DFT results

Compound; Symmetry; Theory; Volume [Å3/atom]
rubidium zirconate; Cmcm, no. 63; r2SCAN meta-GGA; 20